Calculated properties

WC gives the (100) surface of MgTiO3 (P-1) (10.0 Å film) an IP of 5.49 eV.

r2SCAN predicts that the trigonal At1 Co1 O6 Ra1 (112̄0) surface (No. 149) (5.2 Å film) has an IP of 5.64 eV.

HSE06@PBE predicts that a sheet of Al6 Se5 Te1 has an IP of 5.65 eV.

PBEsol gives the monoclinic ordered Mg₀.₂₅Cd₀.₂₅Zn₀.₅Se (010) surface (No. 8) (8.2 Å film) an IP of 5.85 eV.